Computed values

| compound | space group | case | method | remark | result |
|---|---|---|---|---|---|
| (2×1) dimer reconstruction of silicon (100) bearing one chemisorbed hydrogen atom on each dimer atom | - | reaction Si-H* + Ge2H6 → Si-GeH3* + GeH4 (ligand exchange on a hydrogen-ended surface; GeH3 = germyl), 1.18 nm² cell | HSE06-D3(BJ)//r2SCAN+rVV10 | its k-points omit Γ, so the gap may be too wide | lowest unoccupied level of the slab (after the step, with any gaseous product gone, relative to vacuum) -3.56 eV |
| CH adsorbed on Al-terminated Al₃Ti(110) precovered with 10.7 C per nm² | - | 1.4 nm² cell | rev-vdW-DF2 | the surface itself rearranges; the layer rearranges into a lower form than its reference; an adsorbed state may be short-lived; the layer has a lower arrangement that the search missed; may include a further rebuilding of the surface | shortest bond from adsorbate C to surface Al 2.06 Å; shortest bond from adsorbate C to surface Ti 2.11 Å; C-H bond length within the adsorbate 1.10 Å |
| NO/Ni₂Al₃(101̄1) adlayer system with Al termination | - | 1.21 nm² cell | rev-vdW-DF2 | the surface itself rearranges; at best metastable in rev-vdW-DF2 | work function (5.8 per nm²) 5.22 eV; mean Bader charge per adsorbate (5.8 per nm²) -2.52 e |
| θ-Al₂O₃ | - | gallium-magnesium pair (GaAl–MgAl), charge 0, spin 1/2, on the Al site with 4 O at a mean 1.77 Å and the Al site with 6 O at a mean 1.93 Å, about C1 symmetry, nucleus: Mg with 6 O at 1.96 to 2.13 Å, part of the defect, 2.13 Å from the atom with the most spin | DD-PBE0 on HSE06 geometries | HSE06, which gave the structure, may spread the hole too far | quadrupole coupling eQVzz/h of ²⁵Mg 8.93 MHz; net spin on the atom (in its Voronoi cell) -0.003 electrons |
| sinoite (Si₂N₂O) | - | boron-nitrogen pair (BSi–NO), charge 0, spin 1, about C1 symmetry, nucleus: N with 1 B at 1.59 Å and 1 Si at 1.80 Å, part of the defect and with the most spin | PBEsol on HSE06 geometries | - | isotropic ¹⁴N hyperfine coupling a 17.3 MHz; axial ¹⁴N hyperfine coupling b (A∥ = a + 2b) -17.0 MHz; quadrupole coupling eQVzz/h of ¹⁴N -2.56 MHz; net spin on the atom (in its Voronoi cell) 1.383 electrons |
| clean Mo(110) | - | O atom (in C11H10Co2O5; bonded to C, and to 2 Mo of the surface) of the adsorbed product of the step CCTBA → CO* + C11H10Co2O5* (CCTBA dissociates at its Co-C bond), coverage 0.89 per nm² | r2SCAN ΔSCF on r2SCAN+rVV10 geometries | its lab check passed, but had no case like this; the product may have lower forms | core-level O 1s binding energy (from the Fermi level, calibrated to one measured line) 531.27 eV |
| cubic Y₂O₃ | - | hydrogen in an interstitial position (Hᵢ), net spin 1 μB at charge 0 and 0 μB at charge -1, in a metastable form at charge 0 | DFT-HSE06 | one charge is never the lowest (negative U); the host also self-traps holes; such energies were too low in their lab check | vertical emission energy if radiative (hole capture at charge -1) 0.54 eV; vertical photoionization energy (hole release from charge 0) 3.29 eV |
| CoCl adsorbed on Si-terminated CoSi₂(111) precovered with 5.4 Co per nm² | - | 1.12 nm² cell | optB88-vdW//rev-vdW-DF2 | the same calculation in rev-vdW-DF2 missed its lab check on clean surfaces | formation energy (against Co(s), HCl(g) and H2(g)) -1.19 eV; change in adsorption energy from the clean surface (positive if weaker) -0.01 eV |
| Re | P6₃/mmc, No. 194 | Nb dissolved | DFT-r2SCAN | this method missed its lab check on differences between solutes | equilibrium activation energy of diffusion by vacancies, from its most stable site 4.56 eV |
| a free-standing (011) film of 8 cation layers cut from non-polar orthorhombic (Pbcn) Hf0.5Zr0.5O2 | - | indexed on a 4.9 × 5.7 × 5.2 Å cell, Hf and Zr in alternate planes, with 3 H2O taken up on each face per 38 Å² cell | one-shot HSE06 on r2SCAN+rVV10 orbitals and geometries | not checked against measurements; sensitive to the arrangement of H; the k-mesh can miss a band edge | ionisation energy (face with the higher vacuum level) 7.36 eV; ionisation energy (face with the lower vacuum level) 7.12 eV; electron affinity (face with the higher vacuum level) 1.12 eV; electron affinity (face with the lower vacuum level) 0.88 eV; calculated band gap (counting any surface states) 6.2 eV |
| one Y atom on suspended single-layer 1H-WS₂ with one O substituting for S on the upper side | - | where it lands from below | r2SCAN+rVV10 | - | Bader charge of Y 1.12 e; Hirshfeld moment of Y 1.43 μB; net spin moment 3 μB; shortest Y-S distance 2.65 Å; shortest Y-W distance 3.48 Å |
| Si(001) surface covered with SiO₂ | - | Si dangling bond (backed by three Si, a centre of the Pb family) with added H near the interface, 1.0 Å into the Si from interface 1 | HISS | one site in one model; a lower structure may be missing; the same calculation in HSE06 missed its lab check | binding energy (positive if bound) relative to a free H atom (charge 0 before and after) 3.54 eV; binding energy (positive if bound) relative to a free H atom (Fermi level at the VBM of Si) 3.54 eV; binding energy (positive if bound) relative to a free H atom (Fermi level at mid-gap of Si) 3.54 eV; binding energy (positive if bound) relative to a free H atom (Fermi level at the CBM of Si) 3.23 eV |